Calculated properties

We ran ωB97X-D3(BJ) on gaseous hfac (name: the neutral radical of the hexafluoroacetylacetonato ligand) and found that its Hirshfeld spin population on each O atom is 0.23, its lowest Hirshfeld spin population on one C atom that bears no H is -0.01, its highest Hirshfeld spin population on one C atom that bears no H is 0.00, its Hirshfeld spin population on the CH group is 0.57 and its Hirshfeld spin population on each F atom is 0.00.